When ordered Mg0.2Hg0.4Cd0.4Se (I-4m2) is calculated with r2SCAN+rVV10, the incompressibility is 53 GPa.
When Rh7In3 (P21/m) is calculated with r2SCAN, the incompressibility is 196 GPa.